PBEsol predicts that a substitutional yttrium impurity at the calcium site (Y<sub>Ca</sub>) in Ca<sub>2</sub>CuO<sub>3</sub> [Immm, No. 71] (1 in 10) has an electronic DOS in a window of about ±0.4 eV centered on the Fermi energy of 0.174 states/eV per atom. PBEsol predicts that TiWCu [P4/nmm, No. 129] has an electronic DOS in a window of about ±0.4 eV centered on the Fermi energy of 0.549 states/eV per atom, a G<sub>H</sub> of 93.54 GPa, a Hill-averaged Young's modulus of 242.5 GPa, an elastic constant C<sub>11</sub> of 322.2 GPa, an elastic constant C<sub>12</sub> of 154.3 GPa and an elastic constant C<sub>13</sub> of 128.5 GPa. HSE06 gives a neutral calcium-site vacancy (V<sub>Ca</sub>) in CaAu<sub>3</sub>Al<sub>7</sub> [R-3c, No. 167] (44-atom cell) an electronic DOS in a window of about ±0.4 eV centered on the Fermi energy of 0.305 states/eV per atom. r²SCAN+rVV10 gives a substitutional platinum impurity at the scandium site (Pt<sub>Sc</sub>) in Sc<sub>2</sub>C [P-3m1, No. 164] (1 in 18) an electronic DOS in a window of about ±0.4 eV centered on the Fermi energy of 0.595 states/eV per atom. HISS gives Pt<sub>2</sub>In<sub>3</sub> [P-3m1, No. 164] an electronic DOS in a window of about ±0.4 eV centered on the Fermi energy of 0.199 states/eV per atom. PBEsol predicts that Al<sub>12</sub>Co<sub>2</sub>Ni [C2/m, No. 12] has an electronic DOS in a window of about ±0.4 eV centered on the Fermi energy of 0.387 states/eV per atom. mBEEF predicts that CsCl-type RhIn [Pm-3m] has an electronic DOS in a window of about ±0.4 eV centered on the Fermi energy of 0.498 states/eV per atom. r²SCAN+SOC predicts that Tl substituting for Sn in La5Sn2O12 [C2/m] (1 in 4) has an electronic DOS in a window of about ±0.4 eV centered on the Fermi energy of 0.890 states/eV per atom. r²SCAN gives a substitutional gallium impurity at the titanium site (Ga<sub>Ti</sub>) in AlB2-type TiB<sub>2</sub> [P6/mmm, No. 191] (1 in 8) an electronic DOS in a window of about ±0.4 eV centered on the Fermi energy of 0.137 states/eV per atom. MVS predicts that a substitutional chlorine impurity at the sulfur site (Cl<sub>S</sub>) (site 1 of 4) in TiMo<sub>3</sub>S<sub>4</sub>Se<sub>4</sub> [P3m1, No. 156] (1 in 16) has an electronic DOS in a window of about ±0.4 eV centered on the Fermi energy of 0.243 states/eV per atom. PBEsol predicts that a neutral Ti vacancy in TiTaNi2Si2 [Amm2] (24-atom cell) has an electronic DOS in a window of about ±0.4 eV centered on the Fermi energy of 0.697 states/eV per atom. SG4 predicts that MoRhP [Pnma, No. 62] has an electronic DOS in a window of about ±0.4 eV centered on the Fermi energy of 0.482 states/eV per atom. PBEsol predicts that Sc6Te2Se [C2/m] has an electronic DOS in a window of about ±0.4 eV centered on the Fermi energy of 0.865 states/eV per atom. HSE06 gives RhIn5 [Pmma] an electronic DOS in a window of about ±0.4 eV centered on the Fermi energy of 0.299 states/eV per atom. HSE06 gives Hf3Ge2 [P4/mbm] an electronic DOS in a window of about ±0.4 eV centered on the Fermi energy of 0.492 states/eV per atom. r²SCAN predicts that a substitutional cadmium impurity at the gallium site (Cd<sub>Ga</sub>) in Sc<sub>2</sub>Ru<sub>4</sub>GaAl [P4/mmm, No. 123] (1 in 4) has an electronic DOS in a window of about ±0.4 eV centered on the Fermi energy of 0.962 states/eV per atom. PBEsol gives a substitutional cadmium impurity at the indium site (Cd<sub>In</sub>) (next to 1 Ag, 6 In and 4 Ni) in Ni<sub>5</sub>AgIn<sub>9</sub> [P31m, No. 157] (5.56% Cd) an electronic DOS in a window of about ±0.4 eV centered on the Fermi energy of 0.328 states/eV per atom. HSE06 gives a neutral barium-site vacancy (V<sub>Ba</sub>) (site 2 of 2) in BaPtZn [P6<sub>3</sub>/mmc, No. 194] (36-atom cell) an electronic DOS in a window of about ±0.4 eV centered on the Fermi energy of 0.283 states/eV per atom. PBEsol predicts that a substitutional magnesium impurity at the titanium site (Mg<sub>Ti</sub>) (site 2 of 4) in Ti<sub>7</sub>CuAl<sub>6</sub> [P2/m, No. 10] (1 in 14) has an electronic DOS in a window of about ±0.4 eV centered on the Fermi energy of 0.878 states/eV per atom. HSEsol gives a neutral platinum-site vacancy (V<sub>Pt</sub>) (site 3 of 4) in Ca<sub>2</sub>Pt<sub>7</sub>GaP<sub>3</sub> [I-4m2, No. 119] (26-atom cell) an electronic DOS in a window of about ±0.4 eV centered on the Fermi energy of 0.279 states/eV per atom. HSE06 gives Pd2Sn [Pnma] an electronic DOS in a window of about ±0.4 eV centered on the Fermi energy of 0.273 states/eV per atom. HSE06 gives Sn substituting for Nb in D022 NbAl3 [I4/mmm] (1 in 9) an electronic DOS in a window of about ±0.4 eV centered on the Fermi energy of 0.224 states/eV per atom. MS0 gives a substitutional germanium impurity at the gallium site (Ge<sub>Ga</sub>) in Ca<sub>2</sub>IrGaO<sub>6</sub> [C2/m, No. 12] (1 in 4) an electronic DOS in a window of about ±0.4 eV centered on the Fermi energy of 0.356 states/eV per atom, a spin polarisation near the Fermi level of -59.59 %, a M<sub>tot</sub> per cell of 6.966 μB and a maximum spin magnetic moment on a single atom of 1.005 μB. PBEsol predicts that Ir7Cd [Immm] has an electronic DOS in a window of about ±0.4 eV centered on the Fermi energy of 0.943 states/eV per atom. v2-sregTM predicts that Ga<sub>2</sub>SbBi [I-42d, No. 122] has an electronic DOS in a window of about ±0.4 eV centered on the Fermi energy of 0.053 states/eV per atom. LDA predicts that neutral antisite silicon on the cobalt sublattice (Si<sub>Co</sub>) in FeCoHfSi<sub>2</sub> [I-4m2, No. 119] (25-atom cell) has an electronic DOS in a window of about ±0.4 eV centered on the Fermi energy of 0.572 states/eV per atom. HSEsol predicts that a substitutional chlorine impurity at the sulfur site (Cl<sub>S</sub>) (site 3 of 4) in NbWS<sub>2</sub>Se<sub>2</sub> [Cm, No. 8] (1 in 8) (remark: doubtful: the average over energy may be far from the value at the Fermi level itself, and can even change the other way) has an electronic DOS in a window of about ±0.4 eV centered on the Fermi energy of 0.266 states/eV per atom. r²SCAN+D3(BJ)-ATM gives Ti<sub>7</sub>Al<sub>6</sub> [R-3m, No. 166] an electronic DOS in a window of about ±0.4 eV centered on the Fermi energy of 0.753 states/eV per atom. PBEsol gives Mn<sub>3</sub>Rh<sub>2</sub>Se<sub>8</sub> [C2/m, No. 12] (remark: not the ground state) an electronic DOS in a window of about ±0.4 eV centered on the Fermi energy of 0.482 states/eV per atom, a spin polarisation near the Fermi level of -12.93 % and a maximum spin magnetic moment on a single atom of 4.111 μB. r²SCAN+SOC predicts that Ti4C3Ge [P63/mmc] has an electronic DOS in a window of about ±0.4 eV centered on the Fermi energy of 0.272 states/eV per atom. PBEsol gives orthorhombic PtSi an electronic DOS in a window of about ±0.4 eV centered on the Fermi energy of 0.248 states/eV per atom, a G<sub>H</sub> of 75.04 GPa, a Hill-averaged Young's modulus of 199.7 GPa, a Poisson's ratio (Voigt–Reuss–Hill average) of 0.330, a longitudinal sound speed in the polycrystalline material of 4.878 km/s and a v<sub>t</sub> (polycrystal) of 2.456 km/s. r²SCAN+rVV10+SOC gives a neutral copper-site vacancy (V<sub>Cu</sub>) (5-fold site) in Ba<sub>2</sub>MgCu<sub>3</sub>As<sub>4</sub> [P-4m2, No. 115] (30-atom cell) an electronic DOS in a window of about ±0.4 eV centered on the Fermi energy of 0.275 states/eV per atom.